Calculated properties

We ran r2SCAN+rVV10 on the reaction C3H9OSi* + H2O → C3H10OSi + OH* at a full inhibitor layer of (dimethylamino)trimethylsilane (bound by SiMe3(NMe2) + H* → SiC3H9* + C2H7N; 3.9 per nm²) on a-Ta₂O₅ slab with 4.7 surface OH per nm² (lateral cell area: 1.27 nm²) (remark: one patch of a glass that a learned potential made; the slab has a lower form) and found that its length of the new O-Ta bond in the product is 1.90 Å.